Computed values

## ordered In0.5Ga0.5SbSeTe2 (Pm)
r²SCAN+D3(BJ) results
remark: doubtful: the cell and its end members may not have kept one structure
energy relative to the composition-weighted average of InSbSeTe2 and GaSbSeTe2 in their R3m forms: 21.89 meV atom⁻¹